At the WC level, an AlAu2Hf(10-10) slab in P63/mmc, No. 194 (thickness t = 11.4 Å) (remark: doubtful) shows a density of states within about 0.2 eV of the Fermi energy of 0.494 states/eV per atom. According to BEEF-vdW, AuIrLa3 in Cmcm, No. 63 (remark: doubtful: it includes the strain energy of another functional's geometry) has a heat of formation of -0.71 eV per atom. According to PBEsol, the (11-20) surface of TaNb3C2N2 in P-6m2 (7.5 Å film) has a density of states within about 0.2 eV of the Fermi energy of 0.702 states/eV per atom. At the HSE06 level, a MnNaSi2O6 clinopyroxene(1 1 0) slab (thickness t = 12.6 Å) shows a maximum local spin moment of 3.759 μB. According to HSE03, the (010) surface of Ir7Rh3 in C2/m (3.8 Å film) has a density of states within about 0.2 eV of the Fermi energy of 1.540 states/eV per atom. At the rMS-RPBEl level, a ST12 Ge(1 0 0) slab (8.9 Å film with H-terminated surfaces) (remark: doubtful: it includes the strain energy of another functional's geometry) shows a surface energy γ relative to the bulk crystal and gas-phase H2 of 0.405 J m⁻². At the r²SCAN+SOC level, a neutral hydrogen interstitial defect (H_i) in Ga2ZnAuSr in I-4m2, No. 119 (supercell size: 25 atoms, reference: pure elements) (remark: doubtful: it includes the strain energy of another functional's geometry) shows a formation enthalpy of 0.12 eV. According to HSE06, ZnHg2Cd2Se5 in I-4m2, No. 119 has a unit cell dimension a of 4.282 angstrom and a unit-cell parameter c of 30.48 angstrom. At the r2SCAN level, a PbCs2F2Cl2(1 0 0) slab in I4/mmm, No. 139 (thickness t = 12.2 Å) shows an E_vac − E_CBM of 1.29 eV. At the r²SCAN0 level, a neutral Zn-on-Mn antisite in MnZnF4 in Pnc2 (24-atom cell) (remark: not the ground state) shows a computed widest band gap in the vicinity of the Fermi level of 5.077 eV, a computed occupied-unoccupied gap of 5.077 eV, a total spin moment per cell of 15 μB and a maximum local spin moment of 4.478 μB. According to r2SCAN, AlWTaTi in P4mm, No. 99 has a volume per atom of 16.4 Å3/atom. At the r2SCAN level, AgCu in Pmma, No. 51 shows a computed band-gap energy of 0.00 eV.